Crystal, Case, Functional, Remark, ²⁹Si a_iso [MHz], Axial spin-dipolar term b of the ²⁹Si A-tensor (A∥ = a_iso + 2b) [MHz]
Si (silicon), "(C_{Si}–V_{Si}) defect complex, charge -1, spin 1/2, about Cs symmetry, nucleus: Si with 3 Si at 2.33 to 2.34 Å, with the most spin", hybrid DFT (HSE06), the isotropic part lacks core polarization, -300, -57.6